At the OFR2 level, tetragonal Ti2VPt [P4/mmm] (on the lattice of Hf2VPt) shows a mean density of states in a window of roughly ±0.2 eV centred on EF of 1.189 states/eV per atom and an average band velocity magnitude at EF of 3.042 10⁵ m/s. At the r²SCAN level, orthorhombic MgCuO2 [Cmme] (+3% uniaxial strain along [010]) shows a mean density of states in a window of roughly ±0.2 eV centred on EF of 0.260 states/eV per atom, a strain-induced change in total energy of 5.162 meV/atom and a uniaxial stress (tension positive) of 5.536 GPa. At the r²SCAN level, YAlSn [P-6m2] (on the lattice of LaAlSn) (remark: without LO-TO splitting) shows a highest phonon wavenumber at q = 0 (without LO–TO splitting) of 302 cm-1. According to r2SCAN+D3(BJ)-ATM, monoclinic scandium oxyiodide (ScOI) [C2/m] has a cell volume per atom of 22.5 Å^3/atom. At the r²SCAN level, Nb2C [P-3m1] (-3.6% uniaxial strain along [0001]) shows a mean density of states in a window of roughly ±0.2 eV centred on EF of 0.424 states/eV per atom, an average band velocity magnitude at EF of 3.371 10⁵ m/s, a strain-induced change in total energy of 24.43 meV/atom and a uniaxial stress (tension positive) of -15.08 GPa. According to r²SCAN, cubic Mn3Co [Pm-3m] (on the lattice of Mn3Ir) has a net magnetization of 3.44 μB per atom. According to TPSSh, C54 RuAl2 has a calculated smallest valence-to-conduction band gap at the same k-point of 1.733 eV. At the MACE-MPA-0 (machine-learned potential) level, Sr2Ni4SiGe3 [Amm2] shows a bulk elastic modulus of 60 GPa.